rSCAN predicts that a neutral N vacancy (site 8 of 8) in HfSi2N4 (Pm) (28-atom cell, from the pure elements) (remark: doubtful: it includes the strain energy of another functional's geometry) has an E_f of 5.33 eV.
MACE-MPA-0 (machine-learned potential) predicts that a neutral O vacancy (next to 2 Ru and 1 Ti) in TiRu3O8 (R-3) (24-atom cell, from the pure elements) has an E_f of 2.77 eV.